Sn3Si5 (R3m), +2.4% biaxial strain in the (0001) plane by DFT-LDA → lattice parameter along the a axis 4.215 Å, c 39.87 Å, D_calc 4.032 g cm⁻³, ⟨dNN⟩ 2.451 Å, minimum first-shell distance around Si 2.332 Å, d_max from Si to its first coordination shell 2.588 Å
TaNbV2O10 (Amm2), +3% biaxial strain in the (001) plane by GGA-PBE → lattice parameter along the a axis 7.173 Å, b-axis length 7.200 Å, c 8.993 Å, D_calc 3.831 g cm⁻³, ⟨dNN⟩ 1.780 Å, minimum first-shell distance around O 1.715 Å
Ba2CaWS6 (I4/m), -3% biaxial strain in the (001) plane by GGA-PBEsol → lattice parameter along the a axis 6.672 Å, c 10.48 Å, D_calc 4.921 g cm⁻³, ⟨dNN⟩ 2.532 Å, minimum first-shell distance around S 2.328 Å, d_max from S to its first coordination shell 2.444 Å
Zn4WO7 (zinc tungsten oxide) (F-43m, No. 216), under biaxial strain of -1% in the (111) plane by DFT-LDA → lattice parameter along the a axis 8.376 Å, D_calc 6.302 g cm⁻³, ⟨dNN⟩ 1.887 Å, minimum first-shell distance around O 1.856 Å, d_max from O to its first coordination shell 1.918 Å, strain perpendicular to the (111) plane 1.076 %
Tl-Ga-Bi compound TlGaBi2 (P4/mmm, No. 123), under biaxial strain of +2% in the (001) plane by GGA-PBEsol → lattice parameter along the a axis 4.806 Å, c 4.853 Å, D_calc 10.25 g cm⁻³, ⟨dNN⟩ 3.398 Å, minimum first-shell distance around Tl 3.398 Å, d_max from Tl to its first coordination shell 3.415 Å
Co-Al compound CoAl3 (P4/mmm, No. 123) by GGA-PBE → lattice parameter along the a axis 2.754 Å, c 7.480 Å, D_calc 4.094 g cm⁻³, ⟨dNN⟩ 2.545 Å, minimum first-shell distance around Co 2.476 Å, d_max from Co to its first coordination shell 2.754 Å
W3MoO12 (P4mm) by r2SCAN meta-GGA → lattice parameter along the a axis 5.288 Å, c 8.004 Å, D_calc 6.228 g cm⁻³, ⟨dNN⟩ 1.810 Å
TaWSi4 (tantalum tungsten silicide) (C2/m, No. 12), under uniaxial strain of +3% in the [100] direction by GGA-PBE → lattice parameter along the a axis 8.915 Å, b-axis length 3.229 Å, c 6.534 Å, D_calc 9.126 g cm⁻³, ⟨dNN⟩ 2.645 Å, minimum first-shell distance around Si 2.630 Å